{"compound": "single Pd adatom on uncoated GaN(10-10)", "method": "r2SCAN+rVV10", "distance to the closest Ga atom at the transition state for the easiest surface hop [Å]": 2.42, "transition-state height above the clean surface's topmost atom, for the lowest-barrier hop [Å]": 1.38, "Bader charge at the transition state of the lowest-barrier hop [e]": 0.03, "magnitude of the adatom's Hirshfeld magnetic moment (spin only) at the easiest hop's transition state [μ_B]": 0.00}
{"compound": "single Ru adatom on uncoated GaAs(110)", "method": "r2SCAN+rVV10", "remark": "it lies within the top layers, so is no ordinary adatom; functionals disagree on its spin", "nearest-neighbour distance to Ga at the preferred adsorption site [Å]": 2.54, "z_ad − z_top(clean) at the lowest-energy site [Å]": -0.34, "Bader charge at the most stable site [e]": -0.03, "adatom spin moment magnitude (Hirshfeld) at the preferred adsorption site [μ_B]": 1.61}
{"compound": "a single Ru adatom on Cu(100) with Ga in a quarter of its top layer", "method": "r2SCAN+rVV10", "remark": "the added element's arrangement is assumed", "nearest-neighbour distance to Ga at the preferred adsorption site [Å]": 2.42, "z_ad − z_top(clean) at the lowest-energy site [Å]": 1.55, "Bader charge at the most stable site [e]": -0.12, "adatom spin moment magnitude (Hirshfeld) at the preferred adsorption site [μ_B]": 2.03}
{"compound": "Cu monomer on W(110) with a quarter of the first-layer atoms replaced by Ga", "method": "r2SCAN+rVV10", "remark": "the added element's arrangement is assumed", "distance to the closest Ga atom at the transition state for the easiest surface hop [Å]": 2.36, "transition-state height above the clean surface's topmost atom, for the lowest-barrier hop [Å]": 1.65, "Bader charge at the transition state of the lowest-barrier hop [e]": -0.15, "magnitude of the adatom's Hirshfeld magnetic moment (spin only) at the easiest hop's transition state [μ_B]": 0.00}